With HSE06 + spin-orbit coupling, we obtain for sample 4 of the a-Ti0.50(Si,Ge)0.50/Si0.5Ge0.5 contact stack with B in place of Ge in the film (site 6, coordination shell of 7 Ti, 1 Ge and 1 Si) a segregation energy from the bulk of -0.39 eV and a shift of the electron barrier of 0.150 eV. With r2SCAN (our DFT code, on VASP's structure), we obtain for the As-for-Ge substitution at plane 4, site 6 (2 Ge + 2 Si coordination) in wide sample 6 of the a-Ti0.50(Si,Ge)0.50-on-Si0.5Ge0.5 contact a segregation energy from the bulk of -0.6 eV and a shift of the electron barrier of -0.430 eV. Calculations on a-Ti0.33Si0.67/Si (contact sample 4, dopant: Al_Si, plane 2, site 2, NN: 4 Si) with r²SCAN yield a volume added by the dopant of 1.39 Å³, an energy left once the dopant is taken out of 0.0026 eV and a volume change left once the dopant is taken out, in size of 0.083 Å³. With r2SCAN (VASP, on a learned potential's structure, cutoff ev: 450, grain ang: 13.5, mesh ang: 32, relaxed ang: 9), we obtain for the carbon-decorated Σ5(210) grain boundary of copper (solute in interstice 3, 2-fold supercell) a segregation energy per defect of -0.84 eV and a boundary energy of 0.54 J/m². Calculations on B for Si in plane 4 (site 1, with 4 Si as neighbours) at a contact of amorphous Ti0.50Si0.50 on Si, sample 23 with r2SCAN (our DFT code, on VASP's structure) yield a segregation energy from the bulk of -0.43 eV and a shift of the electron barrier of 0.620 eV. With r2SCAN (CP2K, on a learned potential's structure, mesh ang: 28, transmission mesh ang: 130), we obtain for the Ru (20-21) grain boundary with O at interstitial site 1 a specific resistance of 0.801 fΩ m². With r2SCAN (our DFT code, on a learned potential's structure, mesh ang: 32), we obtain for Σ9(114) W GB + Cl_W (loose site) a segregation energy per defect of -2.34 eV. Calculations on C2F4 leaving F3Si-CF2CF3 with CCSD(T) at the basis limit yield a barrier of 1.989 eV and a reaction energy of -0.219 eV. Calculations on a Σ3(112) tungsten grain boundary with nitrogen segregated to interstitial site 1 with r²SCAN yield a segregation energy per defect of -2.01 eV, a boundary energy of -1.78 J/m², an excess volume of 0.490 Å and a specific resistance of 1.358 fΩ m². With the mean of r2SCAN and BEEF-vdW, we obtain for O* on the Co monolayer of Co/Ni/Cu(111) with +3% applied strain a O adsorption energy at 1/4 ML of -2.89 eV and an energy of swapping the top two layers under oxygen of 0.20 eV/atom. With r2SCAN (CP2K, on a learned potential's structure, mesh ang: 28, transmission mesh ang: 130), we obtain for a Σ5 twist (100) grain boundary in Cu with O in hole 2 a specific resistance of 0.51 fΩ m². With LDA (VASP, on a learned potential's structure, mesh ang: 32), we obtain for a Mo Σ3(111) grain boundary with C at interstitial site 1 (2-fold supercell) a segregation energy per defect of -2.43 eV.